Simulation summary

Crystal, Space group, System, Method, Remark, Result
isolated In adatom at the B-type step (triangular microfacet) on Al(111), -, -, transition-state theory on PBEsol with r2SCAN+rVV10's prefactor, "the same calculation in r2SCAN+rVV10 missed its lab check on barriers; the prefactor is assumed, and may be tenfold off", rate per path of descending the step by exchange (25 °C) 5.1e+09 s⁻¹; rate per path of descending the step by exchange (100 °C) 1.5e+10 s⁻¹; rate per path of descending the step by exchange (250 °C) 5.1e+10 s⁻¹
α-AlF3(11-20), -, "reaction Al* + 3 F* + TMEDA(g) → Al vacancy + AlF3(TMEDA)(g) (TMEDA = tetramethylethylenediamine) at a top Al atom (originally bonded to 5 F), 1.39 nm² cell", ωB97M-V//r2SCAN+rVV10, not checked against measurements, overall reaction energy per atom removed 1.81 eV
hexagonal 4H-SiC(0001) with one OH per top-layer Si, -, "ordered monolayer of the silanetriol C11H26O4Si (O-H* + R-Si(OH)3 → O-Si(OH)2R* + H2O, R = 11-hydroxyundecyl), 3.49 molecules/nm², 2 per cell", r2SCAN+rVV10 on rev-vdW-DF2 geometries, not checked against measurements; on the hexagonally stacked one of this polytype's two terraces; the silanes aren't cross-linked, "reaction energy per molecule (from the uncoated surface and the gas, negative if favourable) -1.36 eV"
splitting of surface-bound Si₂H₆ into 2 surface-bound SiH₃ fragments on the (110) face of molybdenum already carrying 1.7 (CH₃)₃CN per square nanometer, -, surface cell area 1.75 nm², harmonic transition-state theory on optB88-vdW//rev-vdW-DF2, "the same calculation in rev-vdW-DF2 missed its lab check on clean surfaces' barriers; an adsorbed state may be short-lived; only a state on top of the layer, and a chemisorbed one may have been missed; it may split as it lands; the path may rise further; only an estimate, as no saddle converged; further bonds break past the saddle", log10 of the forward rate constant in s⁻¹ (200 °C) 5.9; log10 of the forward rate constant in s⁻¹ (300 °C) 6.7; log10 of the forward rate constant in s⁻¹ (400 °C) 7.3
N interstitial at the coincidence-lattice interface between Si-terminated CoSi₂(111) and Ti(0001), -, "1 solute per 0.86 nm², 7:12 surface unit cell match, twist angle 10.9°, Ti strain -2.2% and -2.2%", r²SCAN, "not checked against measurements; an idealized interface, with no sites tried inside the Ti; the partner has distorted; the fracture surfaces are metastable; the host has moments that may be an artifact; the interface was relaxed in a higher electronic state; the conductor would break within itself first", "free-surface segregation energy from its most stable form, which pushes one Co off its site into an interstice, in bulk CoSi2 (negative if bound) (solute on the CoSi2 fracture surface) -1.35 eV"
"step HCl* → Cl* + H* on the Si-terminated PtSi(011) surface, axes b < a < c, with a F precoverage of 10.1 nm⁻²", -, surface cell area 1.58 nm², rev-vdW-DF2, "this method missed its lab check on clean surfaces' barriers; the surface itself rearranges; the layer rearranges into a lower form than its reference; an adsorbed state may be short-lived; the layer has a lower arrangement that the search missed; the barrier may be far too high, as the path may not begin at the reactant's lowest pose; counts from the reactant's rearranged layer; the top may be too high, as its layer is in a higher form than the reactant's; may include a further rebuilding of the surface; the saddle is mainly another motion than the bond's breaking", activation barrier from the adsorbed reactant 0.55 eV
monoclinic HfO₂(001) sandwiched between Ti₃AlC(001) electrodes, -, O atom (bonded to 3 Hf at 1.98 to 2.13 Å; 3.4 Å from the defect's centre; 4.3 Å into the monoclinic HfO2(001) from the electrode's outer plane) at Nb on Hf's site (2.2 Å into the monoclinic HfO2(001) from the electrode's outer plane) in a stack, PBEsol ΔSCF on r2SCAN geometries, atoms' shifts narrowly missed their lab check; one small model of the interface; the stack's own moments are left out; the oxide's binding energies are probably too high, "core-level O 1s binding energy (from the Fermi level, calibrated to one measured line) 531.18 eV"
"fluorinated monoclinic HfO2(001), with 7.6 bridging F per nm²", -, "intact adsorbed B2H6, coverage 0.95 per nm²", r2SCAN on r2SCAN+rVV10 geometries, "one of several forms of this termination; the surface is metastable, as it has a lower form; at best metastable, as a reacted form is lower", shift of the vacuum level by the adsorbate (relative to the adsorbate-free surface) -0.33 eV
amorphous Ga-Zn oxide (Ga:Zn = 2:1), -, "Ga atom (bonded to 5 O; 3.86 Å from the defect) at interstitial H (charge -1; as H on metal; nearest metals Zn at 1.7 Å, Ga at 1.7 Å, Ga at 3.2 Å, Ga at 3.3 Å and Ga at 3.4 Å)", HSE06 on r2SCAN geometries, such values missed their lab check; a learned potential made the glass; usually not the lowest form at this charge; includes a lasting rearrangement of the glass, quadrupole coupling C_Q of ⁷¹Ga -12.3 MHz
clean Ni(111), -, "ordered monolayer of the carboxylic acid C3H6O2 (R-COOH → RCOO* + ½ H2, R = ethyl), 5.5 molecules/nm², 2 per cell", BEEF-vdW on rev-vdW-DF2 geometries, not checked against measurements, "reaction energy per molecule (from the uncoated surface and the gas, negative if favourable) -0.56 eV; work function of the uncoated surface 5.28 eV"
wurtzite aluminum nitride, P6₃mc, "pair made of Al-site Y and Al-site Hf, lowest-energy structure taken separately for each charge", HSE06, not checked against measurements, "lowest principal value of the elastic dipole (positive if it expands the crystal) (charge -1, Fermi level at the valence band top) 15.1 eV; middle principal value of the elastic dipole (positive if it expands the crystal) (charge -1, Fermi level at the valence band top) 38.8 eV; highest principal value of the elastic dipole (positive if it expands the crystal) (charge -1, Fermi level at the valence band top) 39.1 eV"
SiHCl3 adsorbed on Si-terminated CoSi2(111) precovered with 3.4 acac per nm², -, "1.49 nm² cell, acac: acetylacetonate", rev-vdW-DF2, this method missed its lab check on clean surfaces; the layer rearranges into a lower form than its reference; the layer has a lower arrangement that the search missed; the clean surface's cell may differ in width, change in adsorption energy from the clean surface (positive if weaker) 0.07 eV
"Zr-site co-substituted BaZrO₃ perovskite (1 Al + 1 Nb, 8-f.u. cell)", -, "lowest arrangement found, stress-free, space group Pm-3m, pseudocubic axes a ≤ b ≤ c", GGA-PBEsol, not checked against measurements; its symmetry isn't settled, lattice constant a 4.133 Å; lattice constant b 4.133 Å; lattice constant c 4.133 Å; volume per formula unit 70.60 Å³; mean bond angle at the anions that join octahedra 180.0 degrees
rutile (titanium dioxide), -, "Ti-site W, charge 0, spin 1, about Cs symmetry, nucleus: O with 1 W at 1.94 Å and 2 Ti at 1.96 to 2.06 Å, 2.06 Å from the atom with the most spin", HSE06, -, net p spin on the atom (in its PAW sphere) -0.013 electrons
"gaseous PtCCl2O, the monomer of Pt2(CO)2Cl4", -, "from the crystal with space group P42/m, 2 formula units per primitive cell", rev-vdW-DF2, -, dipole moment 0.54 D; lowest harmonic wavenumber 40 cm-1
the product complex of the gas-phase protolysis Hf(CH3O)3F + HF → Hf(CH3O)2F2 + CH3OH, -, singlet, ωB97X-D3(BJ), -, H-O distance (bond that the reaction forms) 0.97 Å; H-O Mayer bond order (bond that the reaction forms) 0.94
iridium monosilicide, Pnma, "Arᵢ migration, kick-out path with Ar replacing Si, parallel to [001], the direction of lowest diffusivity", r2SCAN+rVV10 + harmonic transition-state theory on rescaled r2SCAN geometries and vibrations, "not checked against measurements; the small cell strains the interstitial, raising its energy; the small cell strains the saddle, raising its energy; one saddle of the network is mostly a move of host atoms, with an assumed prefactor; a lower path may have been missed; most of the impurity would be trapped at vacancies, so a measured diffusivity would be lower", log10 of the diffusivity in m²/s (100 °C) -50.3; log10 of the diffusivity in m²/s (400 °C) -30.6; log10 of the diffusivity in m²/s (800 °C) -21.5; activation energy of diffusion (Arrhenius slope at 400 °C) 3.28 eV; log10 of the diffusion prefactor D0 in m²/s (400 °C) -6.1
β-Si₃N₄(0001) with surface densities of 6.0 nm⁻² for NH₂ and 6.0 nm⁻² for NH, -, "band of the symmetric N-H stretch of NH2 bonded to Hf (3 modes per cell) at the reacting site before the step N-H* + N-Hf(NH2)3* → (N)2Hf(NH2)2* + NH3 (earlier: HfCl4 binds at N-H and loses Cl as HCl, then NH3 replaces the grafted group's Cl with NH2, releasing HCl (three times)), cell area 1.5 nm²", rev-vdW-DF2, not checked against measurements, "infrared intensity (per cell, field normal to the surface) 0.4 km/mol"
diamond-cubic Ge, Fd-3m, "In on Ge's site next to In on Ge's site, net spin 0 μB at charge 0 and 1 μB at charge -1", r²SCAN, "the pair isn't bound at some charges; such barriers missed their lab check, and real ones can be far lower", classical capture barrier from the configuration-coordinate curves (electron capture at charge 0) 0.08 eV
cubic scandium oxide, Ia3̄, "pair made of the O vacancy and Sc-site Al, charge +2, on the Sc site with 6 O at 2.08 to 2.16 Å, atom: O with 1 Al at 1.92 Å and 3 Sc at 2.07 to 2.27 Å, 1.9 Å from the defect", r²SCAN, -, Bader charge of O (ground state) -1.50 e; change in the Bader charge of O (from the perfect crystal) -0.12 e
"reaction Si(SiH₃)₂(OH)-SiH₃ + OH⁻ (Si-Si cleavage, aqueous, Si cluster model)", -, "associative attack at 1 molar etchant, with 2 more water molecules included explicitly", LC-ωPBE-D3(BJ)/SMD//B3LYP-D4, this method missed its lab check, Gibbs energy of the product complex relative to the separated reactants (25 °C) -91.9 kJ/mol
ordered Sc₀.₁₂₅Al₀.₈₇₅N, Cm, "Al-site Ir, alloy with ordered site occupancy, 2a crystallographic site with 4 adjacent nitrogen atoms, 1.91 Å away on average", HSE06, "spin-orbit coupling matters here, and is left out; less sure for a partly filled d or f shell; the host's gap may be too narrow", transition level above valence band (-1/-2) 3.90 eV; transition level below conduction band (-1/-2) 1.44 eV; transition level above valence band (-2/-3) 4.73 eV; transition level below conduction band (-2/-3) 0.62 eV
O vacancy with added F near the interface of SiO2 on the polar faces of 4H-SiC (model 3), -, "0.8 Å from interface 1 on the amorphous SiO₂ side, Si-face (0001) 4H-SiC/SiO₂ interface", TASK, one site in one model; the passivant doesn't stay bonded at the defect; its depth differs with its charge; the same calculation in HSE06 missed its lab check, transition level above valence band of 4H-SiC (+1/0) 1.41 eV
hydroxylated (0001) surface of α-Al₂O₃ at a bridging OH coverage of 15.3 nm⁻², -, "band of the O-H stretch of OH bonded to two Al (mixed with the O-H stretch of weakly hydrogen-bonded OH bonded to two Al; one mode per cell) at the reacting site before the step O-H* + (O)2MoF4* → (O)3MoF3* + HF (earlier: MoF6 binds at O-H and loses F as HF, then the grafted group loses F as HF to another O-H), cell area 1.4 nm²", r2SCAN+rVV10, such values missed their lab check in r2SCAN+rVV10, harmonic wavenumber 3794 cm-1; harmonic wavenumber with D in place of H 2761 cm-1
α-cristobalite SiO₂(101) surface with 4.9 single silanol groups per nm², -, "band of the Si-O stretch of OH bonded to Hf and Si (one mode per cell) at the reacting site before the step O-HfBr3* + NH3 → O-HfBr2(NH2)* + HBr (earlier: HfBr4 binds at O-H and loses Br as HBr), cell area 1.6 nm²", r2SCAN+rVV10, "not checked against measurements; less sure, as it couples to atoms that were held", "infrared intensity (per cell, field normal to the surface) 44 km/mol"
OH on Co(0001)-(1×1)-H with H in fcc hollow sites, -, 1.19 intact molecules per nm², r2SCAN+rVV10, "at best metastable, as a reacted form is lower in r2SCAN+rVV10; a bond of the surface opens", deformation energy of the surface 1.19 eV; deformation energy of the adsorbate 0.01 eV; interaction energy of the deformed adsorbate and surface -3.38 eV; nonlocal dispersion term of the adsorption energy -0.13 eV; zero-point energy change on adsorption 0.13 eV; highest harmonic wavenumber of the adsorbate 3822 cm-1
"reaction Si(SiH₃)F₂-SiH₃ + H2O (Si-Si cleavage, aqueous, Si cluster model)", -, "no-adduct direct mechanism, +1 explicit H2O, neat water", LC-ωPBE-D3(BJ)/SMD//B3LYP-D4, this method missed its lab check, "Gibbs energy of the reactant complex relative to the separated reactants (25 °C) 20.5 kJ/mol; Gibbs energy of the transition state relative to the separated reactants (Si-O forms, Si-Si breaks and H transfer, 25 °C) 123.3 kJ/mol; Gibbs energy of the product complex relative to the separated reactants (25 °C) -94.1 kJ/mol"
MgO, Fm-3m, "Be on Mg's site next to a vacancy of Mg, in the lowest form on its migration path", HSE06, a rival form or path lies close; not checked against measurements, "lowest principal value of the elastic dipole (positive if it expands the crystal) (charge -2, Fermi level at the valence band top) -0.4 eV; middle principal value of the elastic dipole (positive if it expands the crystal) (charge -2, Fermi level at the valence band top) 1.0 eV; highest principal value of the elastic dipole (positive if it expands the crystal) (charge -2, Fermi level at the valence band top) 6.4 eV"
amorphous indium gallium zinc oxide with an atomic ratio of In:Ga:Zn = 1:4:1, -, "Ga atom (bonded to 4 O; 3.55 Å from the defect) at an O vacancy holding two H (charge +2; as one H on metal and a hydroxyl; the missing O was bonded to 1 In, 1 Ga and 2 Zn; nearest metals Zn at 1.9 Å, Zn at 2.0 Å, Ga at 2.2 Å, In at 2.4 Å and Ga at 3.5 Å)", r²SCAN, "not checked against measurements; a learned potential made the glass; the structure isn't a minimum in HSE06; without the cell's charged background, about 0.2 eV higher per unit of positive charge; with the core hole its sign may differ", initial-state Ga 1s binding-energy shift (relative to its element's mean in the defect-free film) 0.10 eV; initial-state Ga 1s binding-energy shift (relative to the same atom without the defect) 0.14 eV
the aqueous cleavage of the Al-P bond of AlCl2(H2O)-PH2 (a cluster model of AlP) by HF, -, "3 further explicit waters, etchant at 1 mol/L, a path on which the metal first binds the new group", ωB97M-V/SMD//B3LYP-D4, "this method missed its lab check; in ωB97M-V/SMD it lies below a neighboring minimum, so is no barrier from that side; includes the metal's uptake of water; the metal may hold too few waters", "Gibbs energy of the third transition state relative to the separated reactants (Al-P breaks, 25 °C) -105.1 kJ/mol"
amorphous ternary oxide containing indium and gallium in a mole ratio of 1 to 1, -, "O atom (bonded to 1 In and 2 Ga; 3.89 Å from the defect) at interstitial H (charge +1; as a hydroxyl; nearest metals Ga at 2.5 Å, In at 2.6 Å, In at 2.9 Å, Ga at 3.1 Å and Ga at 3.2 Å)", LAK on r2SCAN geometries, such values missed their lab check; a learned potential made the glass, quadrupole coupling C_Q of ¹⁷O 4.26 MHz
gaseous ReO3Cl, -, name: chlorotrioxorhenium, binary-encounter-Bethe (BEB) theory on Hartree-Fock orbitals with an ωB97M-V threshold, not checked against measurements, "electron-impact ionization rate coefficient (Maxwellian electrons, kT = 2 eV) 5e-17 m³/s; electron-impact ionization rate coefficient (Maxwellian electrons, kT = 3 eV) 7e-16 m³/s"